{"compound": "an O vacancy near the interface of SiO2 on relaxed Si0.25Ge0.75(001)", "system": "4.0 Å into the amorphous SiO2 from interface 1, at a site bonded to 2 Si", "method": "HISS", "remark": "one site in one model; one charge is only metastable; the same calculation in HSE06 missed its lab check", "+1/0 trap level above the Si0.25Ge0.75 valence band edge [eV]": -2.61}